Simulation summary

Task: estimate the DFT-LDA result for RbAgSeTe2 (C2/c, No. 15).
Answer: N(E) within ~0.2 eV of EF 0.227 states/eV per atom

Task: estimate the SG4 result for Hf2V2CN2 (Imm2, No. 44).
Answer: N(E) within ~0.2 eV of EF 0.570 states/eV per atom

Q: What does MS-PBEl give for Mg2Sr (I41/amd)?
A: The calculated electronic band gap is 0.0 eV.

Q: What does optPBE-vdW give for Pt4Ni (C2/m, No. 12)?
A: The total magnetic moment per atom is 0.3 Bohr magnetons per atom.